compound; symmetry; functional; remark; RPBE ΔΔE_ads (O − CO) [eV]
hexagonal tricopper silicide; P63/mmc; RPBE; +0.89 eV on another face; 0.56